Simulation summary

Crystal & Space group & System & expt. & Method & Remark & Result \\
\hline
orthorhombic AlZrB$_{4}$ & Pmmm, No. 47 & +2% (001) biaxial strain, out-of-plane dimension fixed & - & DFT (PBE) & - & electronic DOS in a window of about ±0.2 eV centered on the Fermi energy 0.186 states/eV per atom; strain energy 11.31 meV atom⁻¹; direction-averaged in-plane stress σ$_{ip}$ (positive for tension) 9.313 GPa \\
TaNb4N5 & R-3m & at 12 GPa & - & DFT (PBEsol) & - & electronic DOS in a window of about ±0.2 eV centered on the Fermi energy 0.436 states/eV per atom \\
tetragonal NiRu$_{2}$Fe$_{2}$ & I4mm, No. 107 & - & - & vdW-DF-cx & - & electronic DOS in a window of about ±0.2 eV centered on the Fermi energy 1.261 states/eV per atom; spin polarization around the Fermi energy -17.82 %; maximum local spin moment 2.552 μ_B \\
hexagonal MoN (molybdenum mononitride) & P6$_{3}$/mmc, No. 194 & - & - & DFT (PBEsol) & - & electronic DOS in a window of about ±0.2 eV centered on the Fermi energy 0.377 states/eV per atom \\
CsCl-type AgGd & - & - & - & PBEsol+U & - & electronic DOS in a window of about ±0.2 eV centered on the Fermi energy 0.957 states/eV per atom; ⟨v$_{F}$⟩ 4.596 10⁵ m/s; spin polarization around the Fermi energy 26.72 %; maximum local spin moment 7.037 μ_B \\
hexagonal Ni$_{2}$Sc$_{2}$N$_{3}$Cl$_{3}$ & P-6m2, No. 187 & - & - & revPBE & doubtful & electronic DOS in a window of about ±0.2 eV centered on the Fermi energy 0.317 states/eV per atom; spin polarization around the Fermi energy -0.49 % \\
cubic Cr (chromium metal) & Im-3m, No. 229 & - & shear modulus 115.3 GPa (bcc), Young's modulus 279 GPa (bcc), C11 346 GPa (single crystal), C12 67.8 GPa (bcc, single crystal, 298 K) & DFT (PBEsol) & doubtful & electronic DOS in a window of about ±0.2 eV centered on the Fermi energy 0.688 states/eV per atom; ⟨v$_{F}$⟩ 5.481 10⁵ m/s; arithmetic mean of the Voigt and Reuss shear moduli 127.7 GPa; polycrystalline Young's modulus (Hill) 333.8 GPa; elastic constant C$_{11}$ 550.2 GPa; elastic constant C$_{12}$ 157.9 GPa \\
PdSnSb2 & R3m & - & - & DFT (r2SCAN) & - & electronic DOS in a window of about ±0.2 eV centered on the Fermi energy 0.386 states/eV per atom; ⟨v$_{F}$⟩ 7.434 10⁵ m/s \\